First-principles data

[r2SCAN] La2NiPtO6 (R-3, no. 148): formation energy from the elements = -2.37 eV atom⁻¹
[r2SCAN] MoCrReB6 (P3m1): mass density = 8.50 g/cm^3, energy above the convex hull of competing phases = 17 meV atom⁻¹, atomization energy per atom = 6.38 eV atom⁻¹, total DOS at the Fermi energy = 0.28 per eV per atom
[PBE] SrAu2Ge2 (I4/mmm, no. 139): formation energy from the elements = -0.50 eV atom⁻¹
[PBE] defect chalcopyrite MnGa2S4: mass density = 3.43 g/cm^3, energy above the convex hull of competing phases = -7 meV atom⁻¹, atomization energy per atom = 3.72 eV atom⁻¹ [experiment: MnGa2S4 (α, C2/c): density 3.6 g/cm³ (X-ray density)]
[PBE] WC-type CrC, non-spin-polarized: G-modulus = 245 GPa, modulus of elasticity in tension = 595 GPa
[r2SCAN] NaCuFe2S4 (P-1, no. 2): net magnetic moment μ = 0.00 μB/atom
[r²SCAN+U] Cr3(BO3)2 (P2/m, no. 10): net magnetic moment μ = 0.00 μB/atom
[r²SCAN+U] MnNp2O6 (Immm, no. 71): theoretical band gap = 0.64 eV
[HSE06] cubic Rb2SiF6: theoretical band gap = 9.29 eV
[r²SCAN linear response, Monte Carlo] CuMnGaS3 (Cm, no. 8): antiferromagnetic ordering temperature T_N from linear-response exchange parameters = 42 K
[PBEsol+U+V (U and V by linear response)] MnZrV2O8 (I-4m2, no. 119), element: Mn: largest atomic magnetic moment from PBEsol+U+V = 4.28 μB
[PBE] SrB12 (Fm-3m, no. 225): theoretical band gap = 0.00 eV
[r2SCAN] RbInH2 (I4_1/amd, no. 141): cell volume per atom = 23.2 Å³ per atom
[r2SCAN] ScNi2B2 (C2/c, no. 15): mass density = 5.56 g/cm^3, energy above the convex hull of competing phases = 50 meV atom⁻¹, atomization energy per atom = 5.72 eV atom⁻¹, total DOS at the Fermi energy = 0.53 per eV per atom
[r2SCAN] LuU2O6 (P-1): mass density = 10.79 g/cm^3, atomization energy per atom = 7.32 eV atom⁻¹, total DOS at the Fermi energy = 0.19 per eV per atom
[r²SCAN+rVV10] Rb2VCl4 (I4/mmm, no. 139): mass density = 3.11 g/cm^3, energy above the convex hull of competing phases = 16 meV atom⁻¹, atomization energy per atom = 3.79 eV atom⁻¹